Computed values

- CH3CH(CH2)NC(CH3)NC(CH2)CH3/Cu(111) adsorption system: rev-vdW-DF2 minimum adsorbate–surface C–Cu distance 2.02 angstrom, minimum adsorbate–surface N–Cu distance 1.98 angstrom, longest intra-adsorbate C-C bond length 1.53 angstrom, longest C–N bond in the adsorbed species 1.47 angstrom